1. reaction Ru(CH2CHCH2)2(cod)(g) + 28 N2O(g) → Ru(s) + 14 CO2(g) + 11 H2(g) + 28 N2(g), cod: 1,5-cyclooctadiene: r2SCAN+rVV10//rev-vdW-DF2 (remark: this method missed its lab check, putting depositions too far uphill) reaction energy (electronic) -64.82 eV, reaction free energy at 200 °C with each gas at 1 bar -84.30 eV, reaction free energy at 300 °C with each gas at 1 bar -87.68 eV, reaction free energy at 400 °C with each gas at 1 bar -91.13 eV
2. EtNH2 adsorbed on bare NiSi(010), in the setting Pnma, whose b is the shortest axis, 0.89 intact molecules per nm²: vdW-DF2 (remark: the thin slab distorts; the surface is metastable, as it has a lower form) shortest N-Si bond length between adsorbate and surface 2.03 Å